{"formula": "Pt₂Pd₂Ca₂As₃", "sg": "#119", "xc": "r²SCAN", "shear modulus G [GPa]": 30.8, "E [GPa]": 84.4, "transverse contraction ratio": 0.37, "density ρ [g cm⁻³]": 8.50, "bulk modulus under hydrostatic loading [GPa]": 108, "universal anisotropy index A^U": 0.17}
{"formula": "ZrVB2", "sg": "Amm2", "xc": "r²SCAN", "shear modulus G [GPa]": 158, "E [GPa]": 376, "transverse contraction ratio": 0.19, "density ρ [g cm⁻³]": 5.97, "bulk modulus under hydrostatic loading [GPa]": 199, "universal anisotropy index A^U": 0.31}
{"formula": "Sc6C2NS2", "sg": "C2/m", "xc": "r²SCAN", "shear modulus G [GPa]": 88.0, "E [GPa]": 212, "transverse contraction ratio": 0.21, "density ρ [g cm⁻³]": 3.57, "bulk modulus under hydrostatic loading [GPa]": 120, "universal anisotropy index A^U": 0.08}
{"formula": "AuBa", "sg": "#62", "xc": "r²SCAN", "shear modulus G [GPa]": 12.8, "E [GPa]": 34.1, "transverse contraction ratio": 0.33, "density ρ [g cm⁻³]": 8.29, "bulk modulus under hydrostatic loading [GPa]": 33.4, "universal anisotropy index A^U": 0.83}
{"formula": "CrYS₃", "sg": "#62", "xc": "r²SCAN", "shear modulus G [GPa]": 51.7, "E [GPa]": 131, "transverse contraction ratio": 0.26, "density ρ [g cm⁻³]": 4.33, "bulk modulus under hydrostatic loading [GPa]": 88.6, "universal anisotropy index A^U": 1.1}
{"formula": "chalcopyrite CdGeP2", "sg": "I-42d", "xc": "r²SCAN", "shear modulus G [GPa]": 38.9, "E [GPa]": 99.4, "transverse contraction ratio": 0.28, "density ρ [g cm⁻³]": 4.57, "bulk modulus under hydrostatic loading [GPa]": 74.1, "universal anisotropy index A^U": 0.68, "experiment": "density = 4.48 g/cm³ (chalcopyrite)"}
{"formula": "Ir₅Sc₃B₂", "sg": "#127", "xc": "r²SCAN", "shear modulus G [GPa]": 119, "E [GPa]": 303, "transverse contraction ratio": 0.28, "density ρ [g cm⁻³]": 13.3, "bulk modulus under hydrostatic loading [GPa]": 225, "universal anisotropy index A^U": 0.04}
{"formula": "C9H5BrO2", "sg": "P21", "xc": "r2SCAN+rVV10", "shear modulus G [GPa]": 6.5, "E [GPa]": 17.0, "transverse contraction ratio": 0.30, "density ρ [g cm⁻³]": 2.05, "bulk modulus under hydrostatic loading [GPa]": 13.5, "universal anisotropy index A^U": 2.7}